[DFT (LDA)] B2CTe (P3m1), two-dimensional structure, 2 layers: density of states N(E) averaged over approximately EF ± 0.2 eV = 0.286 states/eV per atom
[AM05] AlTaCSi (R3m), (11-20) surface, 6.1 Å film: density of states N(E) averaged over approximately EF ± 0.2 eV = 0.425 states/eV per atom